{"formula": "non-crystalline Ga2O3", "case": "O atom (bonded to 3 Ga; 3.43 Å from the defect) at an O vacancy (charge +2; the missing O was bonded to 3 Ga; nearest metals Ga at 2.4 Å, Ga at 2.4 Å, Ga at 3.0 Å, Ga at 3.2 Å and Ga at 3.5 Å)", "xc": "LAK on r²SCAN geometries", "remark": "such values missed their lab check; a learned potential made the glass; includes a lasting rearrangement of the glass", "¹⁷O NMR quadrupolar coupling parameter C_Q [MHz]": 5.76}
{"formula": "amorphous In-Ga-Zn oxide (In:Ga:Zn = 3:1:2)", "case": "Ga atom (bonded to 5 O; to 4 O without the defect; 3.27 Å from the defect) at an O vacancy (charge +2; the missing O was bonded to 2 In, 1 Ga and 1 Zn; nearest metals In at 2.1 Å, In at 2.3 Å, Ga at 2.4 Å, Zn at 2.9 Å and Ga at 3.3 Å)", "xc": "LAK on r²SCAN geometries", "remark": "such values missed their lab check; a learned potential made the glass; includes a lasting rearrangement of the glass; the sign means little, as η is near 1", "nuclear quadrupole coupling constant C_Q of ⁷¹Ga [MHz]": -23.5}
{"formula": "gas-phase reaction [In(NH2)3]2 → 2 In(NH2)3", "xc": "a collision-limit estimate on CCSD(T)//PBE0-D3(BJ)", "remark": "not checked against measurements", "upper-bound log10 k(p→∞) at 200 °C, with k in s⁻¹": -2.9, "upper-bound log10 k(p→∞) at 300 °C, with k in s⁻¹": 1.0, "upper-bound log10 k(p→∞) at 400 °C, with k in s⁻¹": 3.7}
{"formula": "OH-covered Cu2O(100) (5.6 bridging OH per nm²), a model for native Cu oxide", "case": "reaction O-H* + HfCl4 → O-HfCl3* + HCl at a full inhibitor layer of butanethiol (bound by BuSH + OH* → C4H9S* + H2O; 5.6 per nm²), less one molecule per cell,, 1.43 nm² periodic slab, gas held at 10 Pa", "xc": "transition-state theory on r²SCAN+rVV10", "remark": "not checked against measurements; with estimated vibrations", "Arrhenius parameter Ea for the rate constant from the adsorbed state at 250 °C [eV]": 0.75, "log₁₀ of the Arrhenius prefactor for the surface reaction starting from the adsorbed state, in s⁻¹, at 250 °C": 12.2, "log10(k/s⁻¹) from the adsorbed state at 250 °C": 4.9, "log10 of the reverse rate constant in s⁻¹ at 250 °C": 11.4, "log10 of the reaction probability per surface collision at 250 °C": -8.7}
{"formula": "monoclinic O2Zr", "sg": "P21/c, #14", "case": "Co_Zr, net spin moment: 5 μB for charge +2, 4 μB for charge +1", "xc": "HSE06", "remark": "the same atoms are lower as another defect; the spin is unsure; the host also self-traps holes; such energies were too low in their lab check", "vertical valence-band-to-defect transition energy, initial charge +2 [eV]": 1.61}
{"formula": "O vacancy in amorphous In–Zn–O with a cation ratio In:Zn of 1:1", "case": "162-atom supercell, sample 2, EF at the CBM, referenced to ½O2", "xc": "DD-PBE0", "remark": "a learned potential made the glass; not checked against measurements", "formation energy at the most stable site in charge state +2 [eV]": 2.12, "formation energy at the most stable site in charge state 0 [eV]": 2.01}
{"formula": "Pd2Si", "sg": "P-62m, #189", "case": "freestanding NW (wire axis ∥ [2-1-10], D = 0.47 nm), 8-atom Pd5Si3 repeat unit, axial transport at 300 K", "xc": "PBEsol + non-self-consistent spin-orbit coupling on rescaled r²SCAN geometries", "remark": "not checked against measurements; partly reconstructed from the ideal cut; functionals differ widely on its moments", "Sharvin conductance [G₀]": 1.50, "G_ballistic/A [×10¹⁵ S/m²]": 0.672, "ballistic conductance per area normalized to the bulk value": 1.92, "relative conductivity σ/σ_bulk (constant-τ approximation, same τ for both)": 1.22}
{"formula": "reaction of adsorbed SiN(CH3)2 with adsorbed H to give adsorbed HN(CH3)2 and adsorbed Si on the Si-terminated (110) surface of Mo5Si3", "xc": "harmonic transition-state theory on RPBE//rev-vdW-DF2", "remark": "the saddle is only one stage's, and another may be higher; DFT didn't follow the whole path", "lg(kf/s⁻¹) at 200 °C, site-normalised, unit coverages": -9.6, "lg(kf/s⁻¹) at 300 °C, site-normalised, unit coverages": -5.7, "lg(kf/s⁻¹) at 400 °C, site-normalised, unit coverages": -3.0, "log10(k_rev/s⁻¹) at 300 °C, per site at unit coverages": 4.7}
{"formula": "an adlayer of SiCl on Si-terminated TiSi(210) (axes b < c < a)", "case": "0.97 nm² cell", "xc": "RPBE//rev-vdW-DF2", "remark": "not checked against measurements", "integral formation energy per adsorbate at 1.0 nm⁻² coverage, vs. SiH4(g), HCl(g) and H2(g) [eV]": -0.53, "integral formation energy per adsorbate at 12.3 nm⁻² coverage, vs. SiH4(g), HCl(g) and H2(g) [eV]": 0.16}
{"formula": "hydroxylated α-cristobalite SiO2(101) (single silanols, 4.9 OH/nm²)", "case": "C atom (in C8H8O2Ru; bonded to 2 H and 2 C; one of 2 alike) of the adsorbed product of the step Ru(chd)(CO)3 → Ru(chd)(CO)2* + CO (chd = 1,3-cyclohexadiene), coverage 0.61 × 10¹⁴ cm⁻²", "xc": "r²SCAN+rVV10", "remark": "the product may have lower forms", "smallest bonded C–H distance [angstrom]": 1.09, "distance from C to its farthest bonded H neighbor [angstrom]": 1.10, "shortest C–C bond length [angstrom]": 1.52, "largest bonded C–C distance [angstrom]": 1.54, "z − z(top heavy atom of the adsorbate-free surface) [angstrom]": 2.8}
{"formula": "AlMe2(OiPr) adsorbed on β-Si3N4(0001) with 6.0 OH and 6.0 NH per nm²", "case": "coverage 0.67 per nm², intact", "xc": "r²SCAN+rVV10", "remark": "the surface is metastable, as it has a lower form", "q_ads (Bader, net) [e]": 0.09, "VL shift upon adsorption [eV]": -0.23}
{"formula": "InGaZnO4 (R3m) with [Ti_Zn] = 7.7×10²⁰ cm⁻³ (6.25% of all Zn sites)", "case": "Ga/Zn layer-ordered crystal, periodic neutral dopants, pristine r2SCAN cell, no SOC", "xc": "TASK on r²SCAN geometries", "remark": "not checked against measurements", "mean energy of the lowest Ti d level in the conduction band (above the valence band edge) [eV]": 4.12, "bottom of the lowest Ti d level in the conduction band (above the valence band edge) [eV]": 4.09, "top of the lowest Ti d level in the conduction band (above the valence band edge) [eV]": 4.15, "filling of the lowest Ti d level in the conduction band [%]": 5, "share on Ti of the lowest Ti d level in the conduction band [%]": 74}
{"formula": "the intermediate in the aqueous cleavage of the Ga-P bond of GaCl2(H2O)-PH2 (a cluster model of GaP) by water", "case": "3 further explicit waters, in pure water, hydrolysis; at this point: with the bond whole and no new group other than water on the metal", "xc": "B3LYP-D4/C-PCM", "gallium–phosphorus separation along the bond to the leaving group [angstrom]": 2.625}
{"formula": "dangling bond on a Ge atom bound to three Si atoms in the vicinity of the unstrained Si0.75Ge0.25(001)–SiO2 interface", "case": "0.5 Å into the Si0.75Ge0.25 from interface 2, total charge 0, reaction: Ge• + H2 → Ge-H + H", "xc": "HISS + transition-state theory with a kT/h prefactor", "remark": "one path at one site in one model; the released atom ends up bonded, not free; the same calculation in HSE06 missed its lab check", "log10 of the reverse-reaction rate per second with zero-point vibrational energy correction, 125 °C": -0.4, "log10 of the reverse-reaction rate per second with zero-point vibrational energy correction, 400 °C": 5.3}
{"formula": "acid hydrolysis of the Si–N bond in the SiCN cluster model Si(NH2)3-NHCH3 by aqueous H3O⁺", "case": "3 additional explicit water molecules, 1 M etchant, associative mechanism", "xc": "r²SCAN-D4/SMD//B3LYP-D4", "remark": "this method missed its lab check; probably overstates the barrier, as another protonated group would leave first; ωB97M-V's Si-N barriers are far below those from measured etch rates", "free energy of activation ΔG_act (25 °C, max. rise from reactants or any prior minimum) [kJ mol⁻¹]": 42.8, "decadic logarithm of the Eyring–Polanyi rate per bond in s⁻¹ at 25 °C with etchant at 1 mol dm⁻³": 5.3}
{"formula": "amorphous Zr2Al2O7", "case": "reaction Al-O + HF → Al-F + H-O of one molecule with one Al-O bond, at one 2 Å bond picked as typical, with the attacked Al bonded to 6 O, and the leaving O to 2 Al and 1 Zr at angles of 98° and 126° to the bond", "xc": "rev-vdW-DF2 on r²SCAN+rVV10 geometries", "remark": "the same calculation in r2SCAN+rVV10 missed its lab check on reaction energies; a learned potential made the glass; other bonds change too; the search is unsure in glasses with a metal; the molecule falls apart with no barrier", "energy of reaction from the separated gas molecule and glass, negative when energetically favored [eV]": -0.17}
{"formula": "θ-CuAl2(001), Al-terminated: cyclo[CH2CH2CH2CH2CH2CH2CHCH]* → cyclo[CH2CH2CH2CHCH2CH2CHCH]* + H*", "xc": "RPBE//rev-vdW-DF2", "barrier height from the adsorbed reactant to the transition state [eV]": 2.33, "energy of the activated complex relative to the reactant in the gas phase [eV]": 2.14}
{"formula": "BAs", "sg": "F-43m", "case": "intrinsic stacking fault on (111), under 2% compressive biaxial strain in the plane", "xc": "PBEsol on r²SCAN geometries", "remark": "not checked against measurements", "planar fault energy [mJ/m²]": -13.4}
{"formula": "SiH3SiH2 + H2 abstraction channel of the gas-phase H + Si2H6 reaction", "xc": "transition-state theory with Eckart tunneling on r²SCAN-D4//ωB97X-D3(BJ)", "log₁₀ of the second-order rate constant (cm³ molecule⁻¹ s⁻¹) in the infinite-pressure limit at 100 °C": -8.8, "log₁₀ of the second-order rate constant (cm³ molecule⁻¹ s⁻¹) in the infinite-pressure limit at 200 °C": -8.9, "log₁₀ of the second-order rate constant (cm³ molecule⁻¹ s⁻¹) in the infinite-pressure limit at 300 °C": -8.9, "log₁₀ of the second-order rate constant (cm³ molecule⁻¹ s⁻¹) in the infinite-pressure limit at 400 °C": -9.0}
{"formula": "neutral Ne atom interacting with a neutral Ba atom in vacuum", "case": "energetically lowest electronic state obtained", "xc": "scalar-relativistic r²SCAN", "energy difference ΔE between the second-lowest and lowest electronic configurations found at a separation of 2.8 Å [eV]": 0.46, "energy difference ΔE between the second-lowest and lowest electronic configurations found at a separation of 3 Å [eV]": 0.46, "energy difference ΔE between the second-lowest and lowest electronic configurations found at a separation of 3.25 Å [eV]": 0.45, "energy difference ΔE between the second-lowest and lowest electronic configurations found at a separation of 3.5 Å [eV]": 0.46}
{"formula": "OH-terminated amorphous Ta2O5 (4.7 OH nm⁻²)", "case": "reaction O-[C3H9Si]* + HfCl4 → O-HfCl3* + [C3H9Si]Cl at a full inhibitor layer of (dimethylamino)trimethylsilane (bound by SiMe3(NMe2) + H* → SiC3H9* + C2H7N; 3.9 per nm²), less one molecule per cell,, A = 1.27 nm² per cell", "xc": "ωB97M-V//r²SCAN+rVV10", "remark": "not checked against measurements; one patch of a glass that a learned potential made; the slab has a lower form", "energy of the transition state with respect to the separated reactants [eV]": 0.95, "energy barrier with respect to the adsorbed state [eV]": 1.93, "reaction energy to the adsorbed products, relative to the separated reactants [eV]": 0.11, "ΔE_rxn (separated reactants → separated products) [eV]": -0.06}
{"formula": "the reaction CH3OH* → CH3* + OH* on Ni(111)", "xc": "optB88-vdW//rev-vdW-DF2", "remark": "not checked against measurements", "reaction energy at infinite separation of the adsorbed species [eV]": -0.60}
{"formula": "breakdown of CHCHCC already adsorbed on ruthenium (10-15) into CHCC* and CH*", "xc": "optB88-vdW//rev-vdW-DF2", "remark": "not checked against measurements", "reaction energy at infinite separation of the adsorbed species [eV]": -0.15}
{"formula": "amorphous oxide of In and Ga in the atomic ratio 3:1", "case": "In atom (bonded to 6 O at 2.07 to 2.60 Å), pristine structure from quench run 3", "xc": "LAK on r²SCAN geometries", "remark": "such values missed their lab check, which had only other elements; a learned potential made the glass", "¹¹⁵In C_Q [MHz]": 230}
{"formula": "aqueous reaction SiF3(OSi(OSiH3)3) + H3PO4 → SiF3(OP(O)(OH)2) + Si(OH)(OSiH3)3", "case": "undissociated species, c = 1 mol/L, pure H2O as implicit solvent only", "xc": "ωB97M-V/C-PCM//B3LYP-D4", "remark": "checked against only a few measurements", "ΔG of reaction (25 °C) [kJ mol⁻¹]": 20.7}
{"formula": "non-crystalline InGaZnO4", "case": "H atom (of a hydroxyl; nearest O at 0.989 and 1.69 Å; its O has Zn at 2.02 Å (which has 5 O), Zn at 2.14 Å (4 O), In at 2.40 Å (6 O)) at interstitial H (charge -1; as a hydroxyl; nearest metals Zn at 2.4 Å, Zn at 2.4 Å, Zn at 2.5 Å, In at 2.7 Å and Ga at 2.8 Å)", "xc": "LAK on r²SCAN geometries", "remark": "such values missed their lab check, which had only other elements; a learned potential made the glass; metals trap two of the electrons, and in HSE06 such forms are almost never as stable as charge +1; includes a lasting rearrangement of the glass", "quadrupolar coupling C_Q(²H) [MHz]": 0.216, "electric field gradient asymmetry parameter": 0.04}
{"formula": "vacancy-compensated Gd-doped ZrO2 in the antipolar Pbca structure, 12.5% Gd on cation sites, 3.12% V_O on O sites", "case": "zero pressure, one Zr28Gd4O62 SQS", "xc": "r²SCAN+rVV10", "mean Gd charge state from Bader partitioning, positive for electron loss [e]": 2.21, "mean Zr charge state from Bader partitioning, positive for electron loss [e]": 2.68, "mean O charge state from Bader partitioning, positive for electron loss [e]": -1.35}
{"formula": "otherwise H-covered Si(001)-2×1", "case": "band of the antisymmetric Si-H stretch of SiH3 bonded to Si (2 modes per cell) at the reacting site after the step Si2H6(g) → Si2H5* + H* (at the two atoms of one dimer (bare Si and bare Ge)), 2.4 nm² cell", "xc": "PBEsol", "remark": "the product may have lower forms", "intensity-weighted ⟨ν̃_harm⟩ [cm-1]": 2147}
{"formula": "CO on hydroxyl-covered rutile SnO2 (110) with μ1-OH and bridging OH densities of 4.7 and 4.7 nm⁻², respectively", "case": "0.78 intact molecules per nm²", "xc": "RPBE-D3//r²SCAN+rVV10", "remark": "not checked against measurements; depends on the slab's thickness", "electronic adsorption energy ΔE_ads, exothermic negative [eV]": -0.18}
{"formula": "the aqueous cleavage of the Ga-N bond of Ga(OH)2(H2O)-NHGa(OH)2(H2O) (a cluster model of GaN) by water", "case": "3 further explicit waters, in pure water, hydrolysis", "xc": "ωB97M-V/SMD//B3LYP-D4", "remark": "this method missed its lab check; includes the metal's uptake of water; the metal may hold too few waters; forms with a further bridge, which can be much lower, were left out", "electronic energy of the reactant complex relative to the isolated reactants [kJ mol⁻¹]": -65.0, "Eel(TS) − ΣE_el(isolated reactants) for Ga–N cleavage [kJ mol⁻¹]": -1.5, "electronic energy of the exit-channel complex relative to the separated-reactant asymptote [kJ mol⁻¹]": -78.9}
{"formula": "amorphous oxide of Ga and Zn in the atomic ratio 1:1", "case": "Ga atom (bonded to 3 O and 1 H; to 4 O without the defect; 1.73 Å from the defect) at an O vacancy holding one H (charge +1; as H on metal; the missing O was bonded to 3 Ga; nearest metals Ga at 1.7 Å, Ga at 2.0 Å, Ga at 2.7 Å, Zn at 3.2 Å and Zn at 3.2 Å)", "xc": "HSE06 on r²SCAN geometries", "remark": "such values missed their lab check; a learned potential made the glass", "nuclear quadrupole coupling constant C_Q of ⁷¹Ga [MHz]": 25.8}
{"formula": "CHCH(CH)O(ads) on Ir(211)", "xc": "optB88-vdW//rev-vdW-DF2", "remark": "the same calculation in rev-vdW-DF2 missed its lab check", "energy of formation from CH4(g), H2O(g) and H2(g) [eV]": 2.85}